MACE-MPA-0 (machine-learned potential) predicts that NiAs-type IrSb (+2.4% strain applied along the [1-100] axis) has a strain-induced change in total energy of 5.683 meV per atom and a uniaxial stress σ (positive in tension) of 3.839 GPa. r2SCAN meta-GGA gives stannite Cu2HgS4Sn (+1% strain applied along the [110] axis) a strain-induced change in total energy of 0.488 meV per atom and a uniaxial stress σ (positive in tension) of 0.739 GPa. DFT (PBEsol) predicts that MgO2Zn (Pmmn, No. 59) ((100) biaxial strain, ε_∥ = +1.5%, ε_⊥ = 0) has a strain-induced change in total energy of 4.457 meV per atom and a mean in-plane stress σ_∥ (positive = tensile) of 5.789 GPa. PET-OMat-S (machine-learned potential) gives CuAu-I AlAs2Ga (-0.75% (100) biaxial strain) a strain-induced change in total energy of 1.125 meV per atom and a mean in-plane stress σ_∥ (positive = tensile) of -1.028 GPa.